[DFT-r2SCAN] HoV6Sn6 (P6/mmm): phonon-limited resistivity at 300 K along the best direction in r2SCAN = 70.50 μΩ cm
[r²SCAN+U] Ni3Hg2TeO8 (P4332): shear modulus = 29 GPa, Young's modulus = 81 GPa